formula  symmetry  case  functional  average distance between the defect Si atom and 4 neighboring O atoms [Å]
HfZrO4  Pc  Si on Hf's site next to Ta on Hf's site, polar orthorhombic phase, Hf and Zr in alternate (001) planes, charge +1, C1 symmetry  HSE06 at r2SCAN's lattice  1.662